Simulation summary

* gas-phase dissociation Ge(allyl)Me3 → GeMe3 + allyl: B2GP-PLYP-D3(BJ)//ωB97X-D3(BJ) (remark: not checked against measurements) BDE at 0 K 2.82 eV
* RhGe4 in No. 152, r2SCAN structure: r2SCAN + Boltzmann transport with a constant mean free path (remark: not checked against measurements) three-axis average of the transverse orbital MR at a field-mean free path product of 100 T nm 2.0 %, three-axis average of the transverse orbital MR at a field-mean free path product of 1000 T nm 76 %, relative resistivity change from orbital motion in a longitudinal magnetic field, averaged over three axes at Bℓ = 100 T nm 1.3 %, relative resistivity change from orbital motion in a longitudinal magnetic field, averaged over three axes at Bℓ = 1000 T nm 44 %
* HZO in No. 7, Ga dopant on a Hf site (Ga_Hf), net spin 2 μB at charge +1 and 1 μB at charge 0, in a metastable form at charge +1: DD-r2SCAN (remark: the same atoms are lower as another defect) mass-weighted lattice relaxation ΔQ between the +1 and 0 charge states 3.29 amu^½ Å, maximum ionic displacement between the +1 and 0 charge states 0.16 Å
* gaseous AlH(vinyl)⁻, anion of: hydrido(vinyl)aluminium: ωB97M-V//ωB97X-D3(BJ) multiplicity of the most stable spin state 1
* Mo(110), with half a layer of O in threefold hollows (2×1), surface Mo atom (bonded to O and 10 Mo, and to N of the adsorbate; 1.0 Å below the adsorbate-free surface's top heavy atom) beside intact adsorbed 1,2,4-triazole, coverage 0.89 per nm²: PBEsol ΔSCF on r2SCAN+rVV10 geometries (remark: its lab check passed, but had no case like this) Mo 3d5/2 binding energy (referenced to the Fermi level, calibrated to one measured line) 228.16 eV, Mo 3d5/2 CLS relative to the substrate component 0.26 eV
* monoclinic (P21/c) HfO2 with Y on 6.25% of the cation sites and compensating vacancies on 1.56% of the O sites, clamped to the polar phase's (001) plane at -2% biaxial strain, in its own lowest orientation, one quasi-random Hf30Y2O63 cell: r2SCAN+rVV10 ECN(Y) 6.2, mean interatomic distance from Y to its bonded neighbors 2.216 Å, ECN(Hf) 6.6, mean interatomic distance from Hf to its bonded neighbors 2.106 Å, ECN(O) 3.4, mean interatomic distance from O to its bonded neighbors 2.111 Å
* the gas-phase ion-pair formation e⁻ + WOCl4(NCMe) → WCl4(NCMe)⁺ + O⁻ + e⁻, NCMe: acetonitrile: ωB97M-V//ωB97X-D3(BJ) (remark: not checked against measurements) thermodynamic threshold energy at 0 K 11.53 eV
* LaPd in No. 63, averaged over orientations, single crystal with fully diffuse surfaces: PBEsol + a Boltzmann size-effect model (remark: not checked against measurements; its bulk resistivity comes from a calculation that missed its lab check) resistivity at 295 K for a film thickness of 5 nm 33.7 μΩ cm, resistivity at 295 K for a film thickness of 10 nm 27.2 μΩ cm, resistivity at 295 K for a film thickness of 20 nm 23.9 μΩ cm, resistivity at 295 K for a film thickness of 50 nm 22.1 μΩ cm
* D022 tantalum trialuminide in No. 139, D022 structure: TASK (remark: not checked against measurements) SF, summed over both spins 4.81 Å⁻², vF (Fermi-surface average) 4.92 ×10⁵ m/s, electronic density of states at the Fermi energy, N(EF) 0.157 states/(eV atom)
* wurtzite-phase AlN(0001) layer between two molybdenum (110) contacts held at the same potential, 12 cation planes thick, bcc Mo strained to fit the film, abrupt single-domain model, at the interface that the polarization points away from: r2SCAN+rVV10 (remark: not checked against measurements) film–electrode spacing, measured from the outermost cations to the first electrode plane 2.62 Å, buckling Δz of the first electrode plane 0.03 Å, net Bader charge on the half of the electrode adjacent to the interface 4.23 e/nm², mean N Bader charge (outermost N sites of the film) -2.17 e, maximum height of the film's N atoms above its outermost cation plane 0.73 Å
* TiN(100) (clean surface), reaction [C6H5N]H* + Ru(EtCp)(dmpd) → [C6H5N]Ru(EtCp)* + Hdmpd (Ru(EtCp)(dmpd) = (2,4-dimethylpentadienyl)(ethylcyclopentadienyl)ruthenium) at a full inhibitor layer of aniline (bound by aniline → C6H6N* + ½ H2; 4.5 per nm²), 1.78 nm² cell: r2SCAN+rVV10 (remark: not checked against measurements; from a constrained structure, not a true saddle) energy of the transition state with respect to the separated reactants 6.63 eV
* the gas-phase reaction Zn(NHMe)2 → ZnH(NHMe) + HN=CH2: PBE0-D3(BJ) (remark: not checked against measurements) molar enthalpy of reaction, Δ_rH_m, at 298 K 119.8 kJ mol⁻¹, ΔS(298 K, 1 bar) for the reaction 153 J/(mol K)
* Ta4N3 in No. 139, diffusion of Ta-site Cu via Ta vacancies, an ordered alloy: RPBE on r2SCAN geometries (remark: the same calculation in r2SCAN missed its lab check) activation energy for diffusion with a frozen-in vacancy concentration 3.76 eV
* (0001) surface of rhenium carrying 1.0 Cl per nm² on the terrace, etch step *ReCl2 + *Cl → ReCl3(g) (the Re is an adatom, and takes Cl from the terrace), 1.05 nm² cell: r2SCAN+rVV10 rhenium-chlorine distance in the transition-state geometry, for the bond that forms 2.76 Å, r‡(Re-Cl), shorter of two cleaved bonds 3.38 Å, Re–Cl distance at the saddle point, longer of two bonds broken by the reaction 4.37 Å, ω_imag at the TS, lower bound on its absolute value 73 1/cm
* nickel monoaluminide in No. 221, unsupported (100) film with a thickness of 0.72 nm, made, 5 atomic layers, both faces Al-terminated, with 6.1 N atoms/nm² adsorbed in an ordered layer on the top face, 300 K, current along [011]: PBEsol on rescaled r2SCAN geometries (remark: not checked against measurements) ballistic conductance per unit width for a Fermi level shift of -0.2 eV 8.12 G₀/nm, ballistic conductance per unit width for a Fermi level shift of -0.1 eV 7.60 G₀/nm, ballistic conductance per unit width for a Fermi level shift of +0.1 eV 7.94 G₀/nm, ballistic conductance per unit width for a Fermi level shift of +0.2 eV 7.96 G₀/nm
* AsH3 adsorbed on Si(100)-(2×1), with one OH and one H on each dimer, and every OH on the same side of the row, coverage 0.85 per nm², intact: r2SCAN+rVV10 energy cost of deforming the surface to its adsorbed geometry 0.05 eV, deformation energy of the adsorbate 0.01 eV, interaction term of the adsorption energy, with adsorbate and surface in their deformed geometries -0.33 eV, nonlocal vdW term of the adsorption energy -0.13 eV, adsorption ΔZPE 0.04 eV, maximum harmonic frequency of the adsorbate 2242 1/cm
* amorphous phase of InGaZnO4 (3 K/ps quench), Ga atom (bonded to 4 O; 2.72 Å from the defect) at an O vacancy (charge +2; the missing O was bonded to 1 In and 2 Ga; nearest metals Ga at 2.2 Å, In at 2.5 Å, Ga at 2.7 Å, Ga at 3.2 Å and In at 3.7 Å): LAK on r2SCAN geometries (remark: such values missed their lab check; a learned potential made the glass; includes a lasting rearrangement of the glass) nuclear quadrupole coupling constant C_Q of ⁷¹Ga 15.7 MHz
* bare (111)-oriented iridium surface, C atom (in C9H15Pt; bonded to 3 H and Pt; C-Pt 2.05 Å) of the adsorbed product of the step Pt(MeCp)Me3 → C9H15Pt* + H* (Pt(MeCp)Me3 dissociates at a C-H bond of the ring's methyl), coverage 0.98 per nm²: r2SCAN on r2SCAN+rVV10 geometries (remark: the product may have lower forms; a charge-transfer final state, so the main line may lie higher) q_Bader(C) with the core hole (hole charge included) -1.06 e, increase in the adsorbate's Bader electron population with the core hole (an overestimate of the charge transfer) 0.80
* polar Pca2₁ phase of Hf0.5Zr0.5O2 with 6.25 cat.% Ga and compensating vacancies on 1.56% of O sites, clamped to the polar phase's (111) plane at +2% biaxial strain, in its own lowest orientation, one quasi-random Hf15Zr15Ga2O63 cell: GGA-PBEsol (remark: not checked against measurements) pseudocubic lattice parameter, shortest axis 5.054 Å, intermediate pseudocubic lattice constant 5.079 Å, longest pseudocubic lattice parameter 5.285 Å
* W substituting for Rh at the Σ3 (112)[1-10] symmetric tilt grain boundary in RhAl with the CsCl structure, most stable site, one solute atom per 0.87 nm²: r²SCAN shortest W-Al distance from the solute 2.57 Å, shortest W-Rh distance from the solute 2.96 Å, Bader charge of the W solute -2.40 e, Hirshfeld magnetic moment on the W solute atom 0.00 Bohr magnetons, W solute Voronoi volume 14.4 Å3
* amorphous-phase Al2SiO5, reaction Si-O + HF → Si-F + H-O of one molecule with one Si-O bond, at one 1.58 Å bond picked for a low transition state, with the attacked Si bonded to 4 O, and the leaving O to 1 Si and 1 Al at an angle of 142° to the bond, with the molecule beside it, before it reacts: r2SCAN+rVV10 (remark: a learned potential made the glass) atoms-in-molecules (AIM) charge on the Si undergoing attack 3.24 e, leaving O Bader charge -1.62 e, Bader charge on the F atom of the molecule -0.80 e, Bader charge on the transferred H atom 0.74 e
* YF2⁺ formation from gas-phase YF3 (e⁻ + YF3 → YF2⁺ + F + 2e⁻): B2GP-PLYP-D3(BJ)//ωB97X-D3(BJ) (remark: not checked against measurements) thermodynamic threshold energy at 0 K 13.15 eV
* reaction Al(Me-amd)(CH3)* → Al(Me-amd)* + CH3* on Ru(10-15), Me-amd: N,N'-dimethylacetamidinate: optB88-vdW//rev-vdW-DF2 (remark: this method puts whole depositions too far uphill) energy of reaction with all species adsorbed separately -0.39 eV
* splitting of the Zn(OH)(H2O)2-OGa(OH)2(H2O) cluster at its Zn-O linkage by HF2⁻ in aqueous medium (model for IGZO, ITO and other In, Ga, Zn or Sn oxides), 3 further explicit waters, etchant at 1 mol/L, an alternative to the lowest path found, a path on which the metal first binds the new group: ωB97M-V/C-PCM//B3LYP-D4 (remark: this method missed its lab check; the metal has fewer neighbors than in many solids, so may react far more easily than its film; the metal may hold too few waters; ωB97M-V's barriers on metals are below measured ones; forms with a further bridge, which can be much lower, were left out) free energy of activation ΔG_act (25 °C, max. rise from reactants or any prior minimum) 13.8 kJ mol⁻¹
* gas-phase ligand exchange Ru(C2H5)Cp(CO)2 + AlCl3 → Ru(C2H5)Cl(CO)2 + AlCpCl2: transition-state theory with Eckart tunneling on PBE0-D3(BJ)//ωB97X-D3(BJ) (remark: not checked against measurements; in ωB97M-V at 300 °C it's limited by the products' separation, so only an upper bound) log10 rate constant (cm3 molecule-1 s-1, 100 °C, high-P limit) -27.5, log10 rate constant (cm3 molecule-1 s-1, 200 °C, high-P limit) -23.3, log10 rate constant (cm3 molecule-1 s-1, 300 °C, high-P limit) -20.6, log10 rate constant (cm3 molecule-1 s-1, 400 °C, high-P limit) -19.0
* (Al, Nb) co-doped monoclinic HfO2 (P21/c) with 3.12% Al and 3.12% Nb on the cation sites, stress-free, one quasi-random Hf30AlNbO64 cell: r2SCAN+rVV10 (remark: not checked against measurements) Hill-averaged bulk modulus 196 GPa, G_VRH 101 GPa
* Pt (111), bare, reaction Hf(OtBu)4 → Hf(OtBu)3* + OtBu* (Hf(OtBu)4 = tetrakis(tert-butoxo)hafnium), 1.67 nm² cell: RPBE//r2SCAN+rVV10 (remark: not checked against measurements; its electronic state is in doubt) ΔE_rxn (separated reactants → adsorbed products) 1.80 eV
* amorphous In-Zn oxide (In:Zn = 1:5), O atom (of a hydroxyl; neighbours Zn at 2.06 Å (which has 4 O), Zn at 2.07 Å (4 O), Zn at 2.09 Å (4 O); H at 0.970 Å; 0.97 Å from the defect) at interstitial H (charge +1; as a hydroxyl; nearest metals Zn at 2.4 Å, Zn at 2.5 Å, Zn at 2.5 Å, Zn at 2.6 Å and Zn at 2.7 Å): r2SCAN ΔSCF (remark: a learned potential made the glass; includes a lasting rearrangement of the glass; without the cell's charged background, about 0.2 eV higher per unit of positive charge) ΔBE(O 1s) relative to the O mean in the defect-free film 2.13 eV
* reaction RhCp(CO)2* + H* → Rh(CO)2* + CpH* on Rh(111): rev-vdW-DF2 (remark: this method puts whole depositions too far uphill) energy of reaction with all species adsorbed separately -0.21 eV
* gas-phase ion-pair formation e⁻ + CH2FCH=CH2 → C2H3⁺ + CH2F⁻ + e⁻, parent molecule: 3-fluoropropene: CCSD(T)//ωB97X-D3(BJ) (remark: not checked against measurements) thermodynamic threshold energy at 0 K 12.75 eV
* YNiGe2 in No. 63, r2SCAN structure, axes a < c < b: GGA-PBEsol a-axis ρ₀λ figure of merit in the constant-mean-free-path approximation 12.7 ×10⁻¹⁶ Ω m², ρ₀λ product along b (constant mean free path approximation) 22.2 ×10⁻¹⁶ Ω m², resistivity–mean free path product for transport along c, constant-λ approximation 12.9 ×10⁻¹⁶ Ω m², resistivity scaling figure of merit ρλ (constant-λ approximation, from orientation-averaged σ) 14.9 ×10⁻¹⁶ Ω m²
* gaseous WH3, name: tungsten trihydride: r2SCAN-D4//ωB97X-D3(BJ) (remark: not checked against measurements; a ground state's spin is unsure) ionization energy (adiabatic, cation rearranged) 8.69 eV